a-InGaZnO4 obtained at a quenching rate of 270 K ps⁻¹, quenched sample no. 1, free of defects
functional: HSE06 ΔSCF on r2SCAN geometries
remark: such values missed their lab check; a learned potential made the glass
change in mean BE(O 1s) − mean BE(In 3d) vs. crystalline In2O3: 0.10 eV
change in mean [BE(O 1s) − BE(Ga 2p)] vs. crystalline β-Ga2O3: -0.29 eV
change in mean BE(O 1s) − mean BE(Zn 2p) vs. crystalline ZnO: -0.34 eV